Simulation summary

Compound & System & Method & Remark & Result \\
\hline
Si(OEt)4 adsorbed on bare Cu(111) & coverage 0.67 per nm², intact & rev-vdW-DF2 & the same calculation in r2SCAN+rVV10 missed its lab check & adsorption energy, negative when adsorption is favourable -0.97 eV \\
ZrCp(NMe2)3 adsorbed on bare rutile TiO2(110) & coverage 0.87 per nm², intact & r2SCAN+rVV10 & not checked against measurements; depends on the slab's thickness; at best metastable, as a reacted form is lower in r2SCAN+rVV10 & adsorption energy, negative when adsorption is favourable -1.52 eV \\
Al(C2H5)Cl2 adsorbed on Al-terminated Al3Ti(110) & - & rev-vdW-DF2 & this method missed its lab check & surface binding energy of the adsorbate, Eb (negative if bound) -1.83 eV; E_f (vs. Al(s), CH4(g), HCl(g), H2(g)) -2.59 eV \\
NH3 adsorbate on 4H-SiC(0001) with a complete Si–H termination layer & coverage 1.02 per nm², intact & HSE06-D3//r2SCAN+rVV10 & not checked against measurements & adsorption energy, negative when adsorption is favourable -0.13 eV \\
ZrCl4 adsorbed on GaN(0001) with OH on 3/4 of the top Ga atoms and H2O on the remaining 1/4 & coverage 0.95 per nm², intact & HSE06-D3//r2SCAN+rVV10 & not checked against measurements; partly dissociated, with a bond stretched by over 18%; the slab has an unscreened polarization field; the surface is metastable, as it has a lower form; at best metastable, as a reacted form is lower in r2SCAN+rVV10 & adsorption energy, negative when adsorption is favourable -2.10 eV \\
Hf(MeCp)2Me(OMe) adsorbed on amorphous SiO2 with 2.1 OSiMe3 and 2.1 OH per nm² & coverage 0.69 per nm², intact & RPBE-D3//r2SCAN+rVV10 & not checked against measurements; one small patch, and a learned potential made the glass; the surface is metastable, as it has a lower form & adsorption energy, negative when adsorption is favourable -0.93 eV \\
AlHF2 on the Al-terminated (100) surface of RuAl & - & RPBE//rev-vdW-DF2 & the same calculation in rev-vdW-DF2 missed its lab check & surface binding energy of the adsorbate, Eb (negative if bound) -1.87 eV; reaction energy of formation from solid aluminum, gaseous HF and gaseous H2 -3.95 eV \\
CF adsorbed on bare C54-TiSi2(001) & coverage 0.64 per nm², intact & r2SCAN+rVV10 & not checked against measurements; the thin slab distorts; the surface is metastable, as it has a lower form; at best metastable, as a reacted form is lower in r2SCAN+rVV10 & adsorption energy, negative when adsorption is favourable -5.25 eV \\
CH2F2 on clean Ge(100)-p(2×2) with buckled dimers & coverage 0.78 per nm², intact & HSE06-D3//r2SCAN+rVV10 & the same calculation in r2SCAN+rVV10 missed its lab check & adsorption energy, negative when adsorption is favourable -0.27 eV \\
SiMe3(NEt2) adsorbed on bare Cu2O(111) & coverage 0.81 per nm², intact & r2SCAN+rVV10 & not checked against measurements; the surface is metastable, as it has a lower form & adsorption energy, negative when adsorption is favourable -1.60 eV \\
HF on the (110) surface of molybdenum precovered with 7.1 fluorine atoms per nm² & 1.12 nm² cell & rev-vdW-DF2 & this method missed its lab check on clean surfaces; the layer rearranges into a higher form than its reference, and a lower one may exist; an adsorbed state may be short-lived & surface binding energy of the adsorbate, Eb (negative if bound) -0.32 eV; change in adsorbate binding energy from the clean surface (positive = weakened, negative = strengthened) -0.01 eV \\
benzotriazole adsorbed on TiN(111), with a full layer of O in the places of the next N & coverage 1.08 per nm², intact & vdW-DF2 & not checked against measurements; an idealized termination; a bond of the surface opens & adsorption energy, negative when adsorption is favourable -1.32 eV \\
atomic Br adsorbed on Si-terminated hexagonal MoSi2(10-11) & - & RPBE//rev-vdW-DF2 & the same calculation in rev-vdW-DF2 missed its lab check; the surface itself rearranges & surface binding energy of the adsorbate, Eb (negative if bound) -2.53 eV; E_f (vs. HBr(g), H2(g)) -0.94 eV \\
InCl3 on hydroxylated monoclinic HfO2(-111) with 2.3 terminal and 2.3 bridging OH per nm² & coverage 0.76 per nm², intact & rev-vdW-DF2//r2SCAN+rVV10 & not checked against measurements; counts from the monomer, though the vapour can be largely dimers & adsorption energy, negative when adsorption is favourable -2.30 eV \\
EtOH adsorbed on Si(100)-(2×1), with one NH2 and one H on each dimer, and every NH2 on the same side of the row & coverage 0.85 per nm², intact & RPBE-D3//r2SCAN+rVV10 & not checked against measurements & adsorption energy, negative when adsorption is favourable -0.57 eV \\
CH3CHCH2* on Al-terminated θ-CuAl2(001) & - & optB88-vdW//rev-vdW-DF2 & the same calculation in rev-vdW-DF2 missed its lab check & surface binding energy of the adsorbate, Eb (negative if bound) -1.15 eV; E_f (vs. CH4(g), H2(g)) 1.65 eV \\
SiHF3 on the Si-terminated (111) surface of CoSi2 & - & RPBE//rev-vdW-DF2 & the same calculation in rev-vdW-DF2 missed its lab check & surface binding energy of the adsorbate, Eb (negative if bound) 0.08 eV; formation energy relative to HF(g), SiH4(g) and H2(g) -3.44 eV \\
SiF2 on the Si-terminated (110) surface of Mo5Si3 & - & rev-vdW-DF2 & this method missed its lab check & surface binding energy of the adsorbate, Eb (negative if bound) -2.22 eV; formation energy relative to HF(g), SiH4(g) and H2(g) -3.32 eV \\
CO on Ni/Si-terminated NiSi(111) & - & optB88-vdW//rev-vdW-DF2 & the same calculation in rev-vdW-DF2 missed its lab check & surface binding energy of the adsorbate, Eb (negative if bound) -0.98 eV; formation energy relative to CH4(g), H2O(g) and H2(g) 1.65 eV \\
AlCl3 adsorbed on fluorinated β-Ga2O3(010), with 2.9 terminal F and 8.7 bridging F per nm² & coverage 0.73 per nm², intact & rev-vdW-DF2//r2SCAN+rVV10 & not checked against measurements; counts from the monomer, though the vapour can be largely dimers; the surface is metastable, as it has a lower form & adsorption energy, negative when adsorption is favourable -2.16 eV \\
HCl on the pristine TiO2-terminated (001) surface of tetragonal SrTiO3 & coverage 0.83 per nm², intact & ωB97M-V//r2SCAN+rVV10 & not checked against measurements; the real surface's reconstruction is left out; at best metastable, as a reacted form is lower in r2SCAN+rVV10 & adsorption energy, negative when adsorption is favourable -0.20 eV \\
adsorbed H2Se on bare Ru(0001) & coverage 0.99 per nm², intact & rev-vdW-DF2 & the same calculation in r2SCAN+rVV10 missed its lab check; at best metastable, as a reacted form is lower in r2SCAN+rVV10 & adsorption energy, negative when adsorption is favourable -1.10 eV \\
AlCl3 on InP(100)(2×2) terminated by P dimers carrying one H per dimer & coverage 0.72 per nm², intact & RPBE-D3//r2SCAN+rVV10 & not checked against measurements; counts from the monomer, though the vapour can be largely dimers & adsorption energy, negative when adsorption is favourable -1.69 eV \\
GaEt3 adsorbed on a free monolayer of h-BN & coverage 0.74 per nm², intact & RPBE-D3//r2SCAN+rVV10 & not checked against measurements & adsorption energy, negative when adsorption is favourable -0.65 eV \\